Calculated properties

compound  symmetry  case  theory  remark  result
zinc-blende AlP  -  Pt_i  r2SCAN with HSE06 band edges  a lower state may be missing  zero-phonon line for electron capture in charge state +1 1.65 eV; reorganization energy for electron capture by the q = +1 defect 0.30 eV; mean phonon energy of the q → q − 1 electron-capture transition with q = +1 41 meV; Huang–Rhys factor (lower bound) for electron capture in the +1 charge state 7.4; configuration-coordinate crossing-point barrier for electron capture by the +1 charge state 1.49 eV; emission bandwidth at 300 K for electron capture by a center of charge +1 0.32 eV
rhombohedral MoS2  -  Bi_Mo  r2SCAN+rVV10 with HSE06 band edges  this method missed its lab check on levels  zero-phonon line for electron capture in charge state 0 1.11 eV; reorganization energy for electron capture by the q = 0 defect 0.04 eV; emission bandwidth at 300 K for electron capture by a center of charge 0 0.11 eV
orthorhombic SrBi2Ta2O9  Cmc21, no. 36  Ce_Sr  DD-RSH-CAM  not checked against measurements  zero-phonon line for electron capture in charge state +2 2.44 eV; reorganization energy for electron capture by the q = +2 defect 1.30 eV; mean phonon energy of the q → q − 1 electron-capture transition with q = +2 67 meV; Huang–Rhys factor (lower bound) for electron capture in the +2 charge state 19.5; configuration-coordinate crossing-point barrier for electron capture by the +2 charge state 0.25 eV; luminescence band maximum for radiative capture of an electron by the defect with charge +2 1.14 eV
MgZnO2  Pmc21  W on Mg's site, an ordered alloy  r2SCAN with HSE06 band edges  an unsure finite-size correction  zero-phonon line for electron capture in charge state +3 1.98 eV; reorganization energy for electron capture by the q = +3 defect 0.99 eV; mean phonon energy of the q → q − 1 electron-capture transition with q = +3 62 meV; Huang–Rhys factor (lower bound) for electron capture in the +3 charge state 15.9; configuration-coordinate crossing-point barrier for electron capture by the +3 charge state 0.25 eV; emission bandwidth at 300 K for electron capture by a center of charge +3 0.64 eV